SiH3OC(CF3)(CHC(CF3)(O)) adsorbed on Cu(111) was studied in rev-vdW-DF2, where its shortest bond from adsorbate O to surface Cu equals 2.10 Å, its shortest bond from adsorbate C to surface Cu equals 2.05 Å, its longest O-C bond length within the adsorbate equals 1.43 Å, its longest C-C bond length within the adsorbate equals 1.53 Å, its O-Si bond length within the adsorbate equals 1.70 Å and its longest Si-H bond length within the adsorbate equals 1.50 Å.